[DFT-LDA] GeSi2N4 (Pm), -3.6% biaxial strain in the (100) plane: maximum first-shell Si–neighbour separation r_max = 1.744 Å, (100) out-of-plane strain = 2.793 %
[r2SCAN meta-GGA] C4Ge3Si5 (Pm), -2.4% equibiaxial strain in (100): maximum first-shell Si–neighbour separation r_max = 2.480 Å, (100) out-of-plane strain = 2.087 %
[DFT (PBE)] C2Ge2Si3Sn (Cm), uniaxial strain ε = -2% along [100]: maximum first-shell Si–neighbour separation r_max = 2.081 Å, average transverse strain = 0.362 %
[DFT (PBEsol)] NbSi4TaV2 (Pmmm), P = 8 GPa: maximum first-shell Si–neighbour separation r_max = 2.861 Å, dilatation ΔV/V = -4.095 %
[r2SCAN meta-GGA] Pt3Si8Ta5 (Pm), +0.75% equibiaxial strain in (001): maximum first-shell Si–neighbour separation r_max = 3.101 Å, (001) out-of-plane strain = -0.777 %
[DFT (PBE)] GeNdSi (Imma), -4.5% equibiaxial strain in (001): maximum first-shell Si–neighbour separation r_max = 2.532 Å, (001) out-of-plane strain = 5.652 %
[DFT (PBEsol)] ZrPtSi2 (Pmc21), -1% uniaxial strain along [010]: maximum first-shell Si–neighbour separation r_max = 3.067 Å, average transverse strain = 0.481 %
[DFT (PBE)] GeNi2Pt2Si3 (Pm), +1% equibiaxial strain in (010): maximum first-shell Si–neighbour separation r_max = 2.723 Å, (010) out-of-plane strain = -1.210 %
[DFT (PBEsol)] GeSi2O6 (C222), -1.5% biaxial strain in the (001) plane: maximum first-shell Si–neighbour separation r_max = 1.618 Å, (001) out-of-plane strain = 1.841 %
[DFT (PBE)] ZrHf3Si4 (Pmm2), at 9 GPa: maximum first-shell Si–neighbour separation r_max = 2.973 Å, dilatation ΔV/V = -7.412 %
[DFT (PBE)] HfSi8Ti3 (C222), -3.6% equibiaxial strain in (001): maximum first-shell Si–neighbour separation r_max = 3.294 Å, (001) out-of-plane strain = 0.993 %
[DFT (PBE)] Si7Sn (Pm), +1.5% equibiaxial strain in (100): maximum first-shell Si–neighbour separation r_max = 2.599 Å, (100) out-of-plane strain = -0.457 %
[r2SCAN meta-GGA] CoNi2PtSi4 (Pm), -2% equibiaxial strain in (001): maximum first-shell Si–neighbour separation r_max = 2.563 Å, (001) out-of-plane strain = 1.805 %
[r2SCAN meta-GGA] Pt2Si3V (Pmc21), +3% equibiaxial strain in (001): maximum first-shell Si–neighbour separation r_max = 3.074 Å, (001) out-of-plane strain = -1.766 %
[r2SCAN meta-GGA] IrNi3Si4 (Pm), +1.5% equibiaxial strain in (010): maximum first-shell Si–neighbour separation r_max = 2.679 Å, (010) out-of-plane strain = -2.332 %
[DFT (PBEsol)] Al2GeSiO7 (Cm), -2.25% biaxial strain in the (001) plane: maximum first-shell Si–neighbour separation r_max = 1.689 Å, (001) out-of-plane strain = 1.794 %
[DFT (PBE)] Ni4SiGe3 (Pm), +2.4% biaxial strain in the (010) plane: maximum first-shell Si–neighbour separation r_max = 2.473 Å, (010) out-of-plane strain = -3.720 %
[DFT (PBE)] Co4Ni4Si3Ge (Pm), +1% uniaxial strain along [010]: maximum first-shell Si–neighbour separation r_max = 2.744 Å, average transverse strain = -0.365 %
[DFT (PBE)] Ge2Si2TiZr (F222): maximum first-shell Si–neighbour separation r_max = 2.951 Å
[DFT (PBEsol)] orthorhombic PtSi (Pnma), at 6 GPa: maximum first-shell Si–neighbour separation r_max = 2.818 Å, dilatation ΔV/V = -2.802 %
[DFT (PBE)] Ru2CoNiSi8 (C2/m), +1% biaxial strain in the (001) plane: maximum first-shell Si–neighbour separation r_max = 2.920 Å, (001) out-of-plane strain = -1.046 %
[DFT (PBEsol)] GeSiN2O (P21), -0.75% biaxial strain in the (010) plane: maximum first-shell Si–neighbour separation r_max = 1.735 Å, (010) out-of-plane strain = 0.160 %
[DFT-LDA] CrSi4W (Cmmm), -1.6% equibiaxial strain in (001): maximum first-shell Si–neighbour separation r_max = 2.563 Å, (001) out-of-plane strain = 0.583 %
[DFT (PBEsol)] titanium monosilicide (Cmmm): maximum first-shell Si–neighbour separation r_max = 2.791 Å
[DFT (PBEsol)] GeO8Si3 (P2/m), uniaxial strain ε = +3% along [100]: maximum first-shell Si–neighbour separation r_max = 1.838 Å, average transverse strain = -0.845 %
[DFT (PBEsol)] GeSi7 (Amm2), +0.5% biaxial strain in the (100) plane: maximum first-shell Si–neighbour separation r_max = 2.405 Å
[r2SCAN meta-GGA] Si2WZr (Pmmm), P = 6 GPa: maximum first-shell Si–neighbour separation r_max = 2.996 Å, dilatation ΔV/V = -3.399 %
[DFT (PBE)] CoPt3Si8 (Cmmm), uniaxial strain ε = -1.5% along [001]: maximum first-shell Si–neighbour separation r_max = 3.088 Å, average transverse strain = 0.541 %
[r2SCAN meta-GGA] HfZrSi3 (Cc), -2.4% biaxial strain in the (001) plane: maximum first-shell Si–neighbour separation r_max = 3.240 Å, (001) out-of-plane strain = 3.404 %
[DFT (PBE)] GePt8Si7 (Pm), +1.2% equibiaxial strain in (001): maximum first-shell Si–neighbour separation r_max = 2.954 Å, (001) out-of-plane strain = -1.080 %
[DFT (PBE)] thortveitite (scandium disilicate), +1% equibiaxial strain in (001): maximum first-shell Si–neighbour separation r_max = 1.649 Å, (001) out-of-plane strain = -0.979 %
[r2SCAN meta-GGA] CoGe2Pd3Si2 (Pm), P = 9 GPa: maximum first-shell Si–neighbour separation r_max = 2.648 Å, dilatation ΔV/V = -4.859 %